Calculated properties

Fd-3m ZnGa2O4(100) on I4/mcm Ba3TiS5(001) was studied in r²SCAN+rVV10 with HSE06 band edges, where its valence band step from Ba3TiS5 to ZnGa2O4 equals -3.27 eV and its conduction band step from Ba3TiS5 to ZnGa2O4 equals -1.05 eV. hexagonal Nb3Se4(10-10)/tetragonal SnO2(110) was studied in r²SCAN+rVV10 with HSE06 band edges (remark: this method failed a lab check: a barrier's change between two metals on one substrate), where its n-type barrier height equals -0.275 eV and its p-type barrier height equals 3.13 eV. Within r²SCAN+rVV10, Pnnm InS(101) on P63mc GaN(10-10) is found to have a work of separation W_sep of 1.43 J m⁻², a minimum interfacial distance of 2.22 Å and a dipole-induced potential shift at the interface of 0.114 eV. Within r²SCAN+rVV10 with HSE06 band edges, Fm-3m Ar(110) on R-3 CaSnF6(11-20), fit 2 is found to have a valence band step from CaSnF6 to Ar of 0.425 eV and a conduction band step from CaSnF6 to Ar of 2.87 eV.